Within scalar-relativistic MP2, an isolated system of one neutral beryllium atom and one neutral neon atom (collision treated classically, repulsive wall only, lowest state found, as a function of relative translational energy) (remark: not checked against measurements) is found to have a diffusion cross section at 100 eV of 1.24 Å², a diffusion cross section at 300 eV of 0.609 Å², a diffusion cross section at 1000 eV of 0.199 Å² and a diffusion cross section at 3000 eV of 0.0628 Å².